Computed values

hexagonal Zr(0001)/cubic SrTiO3(100) stack
functional: r2SCAN+rVV10
remark: this method failed a lab check: work of separation
work of separation: 2.94 J/m2

F-43m TiPtGe(100) on Pnnm RuAs2(101)
functional: r2SCAN+rVV10 with HSE06 band edges
E_v(TiPtGe) - E_v(RuAs2): -0.04 eV
E_c(TiPtGe) - E_c(RuAs2): 0.47 eV

Pm-3m SrZrO3(100) on P-4m2 CdZnTe2(001) [zincblende (100)]
functional: r2SCAN+rVV10
work of separation: 0.87 J/m2
shortest film–substrate distance: 2.03 Å
dipole-induced potential shift at the interface: -1.49 eV

hexagonal BN(0001)/cubic Fe(110) stack
functional: r2SCAN+rVV10
remark: this method missed its lab check
zero-frequency relative permittivity of the film in the normal direction: 3.26

cubic PrCd(100)/rhombohedral NaLuS2(10-14) stack
functional: r2SCAN+rVV10
shortest film–substrate distance: 2.84 Å
dipole-induced potential shift at the interface: 0.07 eV

Ir3Cd in contact with a-ZrO2
functional: DFT-r2SCAN
remark: a learned potential made the glass
separated-electrode WF: 4.150 eV
W_sep (unrelaxed): 1.139 J/m2

cubic BN(110)/cubic InSb(110) stack
functional: r2SCAN+rVV10
work of separation: 0.36 J/m2
shortest film–substrate distance: 2.49 Å
dipole-induced potential shift at the interface: 0.87 eV

Cmcm NiB(111) on R-3m CuInO2(01-12)
functional: r2SCAN+rVV10 with HSE06 band edges
remark: this method failed a lab check: a barrier's change between two metals on one substrate
φ_Bn: 0.75 eV
φ_Bp: 0.94 eV

tetragonal HgCdTe2(112) [zincblende (110)]/tetragonal CdZnTe2(112) [zincblende (110)] heterostructure, coincidence cell 4
functional: r2SCAN+rVV10 with HSE06 band edges
remark: not checked against measurements
E_v(HgCdTe2) - E_v(CdZnTe2): 0.17 eV
E_c(HgCdTe2) - E_c(CdZnTe2): -0.93 eV

film of Fe(110) on Ta3N5(110)
functional: r2SCAN+rVV10
vertical distance across the interface: 1.49 Å

orthorhombic AuSn4(010)/cubic YSe(100) stack
functional: r2SCAN+rVV10
work of separation: 1.36 J/m2
shortest film–substrate distance: 3.06 Å
contact potential difference Φ(AuSn4) − Φ(YSe): 1.53 eV

a-Mg0.7Ga0.3O1.15/3C-SiC interface
functional: dielectric-dependent PBE0
remark: a learned potential made the glass; this method failed its lab check
calculated insulator band gap: 5.344 eV

tetragonal CuAl2(110)/orthorhombic Pb2OClF(010) stack
functional: r2SCAN+rVV10
shortest film–substrate distance: 2.26 Å
dipole-induced potential shift at the interface: 0.02 eV

P3121 B2O3(01-11) on P63/mmc BaAgP(10-10)
functional: r2SCAN+rVV10 with HSE06 band edges
E_v(B2O3) - E_v(BaAgP): -6.27 eV
E_c(B2O3) - E_c(BaAgP): 1.51 eV

P6222 NbGe2(10-11) on Pca21 ZrO2(100)
functional: r2SCAN+rVV10 with HSE06 band edges
remark: this method failed a lab check: a barrier's change between two metals on one substrate
φ_Bn: 1.82 eV
φ_Bp: 3.68 eV

P63mc Al4SiC4(10-10) on R3m MoS2(0001)
functional: r2SCAN+rVV10 with HSE06 band edges
E_v(Al4SiC4) - E_v(MoS2): -0.17 eV
E_c(Al4SiC4) - E_c(MoS2): 0.35 eV

trigonal PdTe2(0001)/hexagonal CaAgP(10-10) stack
functional: r2SCAN+rVV10
shortest film–substrate distance: 2.57 Å
dipole-induced potential shift at the interface: 1.13 eV

cubic PbF2(111)/rhombohedral RbLaS2(0001) stack
functional: r2SCAN+rVV10
work of separation: 0.29 J/m2
shortest film–substrate distance: 3.03 Å
dipole-induced potential shift at the interface: 0.89 eV

crystalline Mo3TaN4 in contact with a-HfO2, with 2 O/nm² at the interface
functional: DFT-r2SCAN
remark: a learned potential made the glass; this method failed its lab check
effective work function: 4.224 eV

crystalline MoWC2 in contact with a-HfO2, with 7 O/nm² at the interface
functional: r2SCAN with HSE06 band edges
remark: a learned potential made the glass; doubtful
φ_Bp: 3.667 eV

cubic YAg(110)/orthorhombic SrV2O6(101) interface
functional: r2SCAN+rVV10 with HSE06 band edges
remark: this method failed a lab check: a barrier's change between two metals on one substrate
φ_Bn: 0.44 eV
φ_Bp: 3.76 eV

V3Rh on c-BN(110)
functional: r2SCAN with HSE06 band edges
remark: this method failed its lab check
φ_Bn: 3.07 eV
φ_Bp: 2.71 eV

orthorhombic MgSiN2(100)/tetragonal SrAu2O4(100) stack
functional: r2SCAN+rVV10
work of separation: 3.18 J/m2
shortest film–substrate distance: 1.47 Å
dipole-induced potential shift at the interface: 0.23 eV

LuSi on a Si(001) substrate, with segregated Se
functional: DFT-r2SCAN
interfacial energy: 0.84 J/m2